Simulation summary

[DFT-r2SCAN] In4AlBP2Bi4 [C222], superlattice, 2/2 stacking: DOS within ~0.4 eV of EF = 0.088 states/eV per atom
[DFT-r2SCAN] Au3InBi2 [I4/mmm]: DOS within ~0.4 eV of EF = 0.480 states/eV per atom
[rVV10] 1T-TaS2: DOS within ~0.4 eV of EF = 0.492 states/eV per atom
[DFT-HSE06] CaCoSi [P4/nmm]: DOS within ~0.4 eV of EF = 0.367 states/eV per atom
[DFT-PBEsol] CrMnAs2 [Pmn21]: DOS within ~0.4 eV of EF = 0.693 states/eV per atom, spin polarization around the Fermi energy = -8.97 %, maximum spin magnetic moment on a single atom = 2.092 μ_B
[DFT-r2SCAN] ZrCuSiP [P4/nmm]: DOS within ~0.4 eV of EF = 0.171 states/eV per atom
[WC] Ti3Pt [Pm-3n]: DOS within ~0.4 eV of EF = 1.256 states/eV per atom
[MS-B86bl] TaNbWAl [P4/mmm], superlattice, 4/4 stacking (remark: doubtful: the k-mesh, or the interpolation on it, may be too coarse): DOS within ~0.4 eV of EF = 0.672 states/eV per atom